Calculated properties

The reaction O-SbCl2* + H2O + H2O → O-SbCl(OH)* + HCl + H2O (co-reactant's ligand exchange; following O-H* + SbCl3 → O-SbCl2* + HCl; the grafted Sb is bonded to one O of the surface) on OH-terminated α-cristobalite SiO₂(101), 4.9 single SiOH/nm² (lateral cell area of 1.63 nm²) was studied in transition-state theory on rev-vdW-DF2//r2SCAN+rVV10 (remark: r2SCAN+rVV10 missed its lab check on barriers; the products lie above the transition state; the saddle may be that of another motion), where its log₁₀ of the first-order rate constant for reaction from the adsorbed state, in s⁻¹, at 100 °C equals 4.2, its log₁₀ of the first-order rate constant for reaction from the adsorbed state, in s⁻¹, at 200 °C equals 5.7, its log₁₀ of the first-order rate constant for reaction from the adsorbed state, in s⁻¹, at 300 °C equals 6.7 and its log₁₀ of the first-order rate constant for reaction from the adsorbed state, in s⁻¹, at 400 °C equals 7.4.